Computed values

Y6Ru5Cu in Immm by r²SCAN -> formation energy from the elements -0.3 eV atom⁻¹